Computed values

wurtzite aluminum nitride in P6₃mc, Hf_Al-V_Al complex, charge 0, spin 1, about Cs symmetry, nucleus: Al with 4 N at 1.87 to 1.89 Å, 1.87 Å from the atom with the most spin, mean of 2 alike, the higher in isotropic coupling's size of 2 such by DFT-HSE06 (remark: the isotropic part lacks core polarization) -> ²⁷Al isotropic hyperfine coupling constant -14.9 MHz, ²⁷Al dipolar hyperfine coupling b (A∥ = a_iso + 2b) 0.56 MHz
alpha-Al2O3 in R-3c, Hf on Al's site next to a vacancy of O, charge 0, spin 1/2, about C1 symmetry, nucleus: Al with 5 O at 1.88 to 2.02 Å, 2.91 Å from the atom with the most spin by DFT-HSE06 (remark: the isotropic part lacks core polarization) -> ²⁷Al isotropic hyperfine coupling constant 175 MHz, ²⁷Al dipolar hyperfine coupling b (A∥ = a_iso + 2b) 10.0 MHz
orthorhombic disilicon dinitride oxide (Si₂N₂O) in Cmc2₁, Al_Si-B_Si complex, charge +1, spin 3/2, about C1 symmetry, nucleus: Al with 1 O at 1.67 Å and 3 N at 1.79 to 1.90 Å, part of the defect, 1.89 Å from the atom with the most spin by DFT-HSE06 (remark: the isotropic part lacks core polarization) -> ²⁷Al isotropic hyperfine coupling constant -17.1 MHz, ²⁷Al dipolar hyperfine coupling b (A∥ = a_iso + 2b) 0.29 MHz
bixbyite indium sesquioxide in Ia-3, Al_In-Ga_In complex, charge +1, spin 1/2, on the In site with 6 O at a mean 2.18 Å and the In site with 6 O at a mean 2.19 Å, about C1 symmetry, nucleus: Al with 6 O at 1.91 to 2.05 Å, part of the defect, 1.96 Å from the atom with the most spin by DFT-HSE06 (remark: the isotropic part lacks core polarization) -> ²⁷Al isotropic hyperfine coupling constant -21.8 MHz, ²⁷Al dipolar hyperfine coupling b (A∥ = a_iso + 2b) 1.02 MHz
low quartz (silicon dioxide), Al_Si-S_O complex, charge 0, spin 1/2, about C1 symmetry, nucleus: Al with 3 O at 1.69 to 1.71 Å and 1 S at 2.33 Å, part of the defect, 2.33 Å from the atom with the most spin by r2SCAN on HSE06 geometries (remark: the isotropic part lacks core polarization) -> ²⁷Al isotropic hyperfine coupling constant -15.2 MHz, ²⁷Al dipolar hyperfine coupling b (A∥ = a_iso + 2b) -0.21 MHz
diamond (carbon), Al_C-Mg_C complex, charge 0, spin 1/2, about Cs symmetry, nucleus: Al with 6 C at 1.88 to 2.26 Å and 1 Mg at 2.16 Å, part of the defect, 1.93 Å from the atom with the most spin by DFT-HSE06 (remark: the isotropic part lacks core polarization) -> ²⁷Al isotropic hyperfine coupling constant -74.7 MHz, ²⁷Al dipolar hyperfine coupling b (A∥ = a_iso + 2b) 8.81 MHz
ordered Hf₀.₅Zr₀.₅O₂ in Pc, Al_Zr-Ta_Hf complex, polar orthorhombic phase, Hf and Zr in alternate (001) planes, charge +1, spin 1/2, about C1 symmetry, nucleus: Al with 6 O at 1.92 to 1.98 Å, part of the defect, 1.96 Å from the atom with the most spin by r2SCAN on HSE06 geometries (remark: a lower, rearranged state exists; the isotropic part lacks core polarization) -> ²⁷Al isotropic hyperfine coupling constant -24.3 MHz, ²⁷Al dipolar hyperfine coupling b (A∥ = a_iso + 2b) 0.77 MHz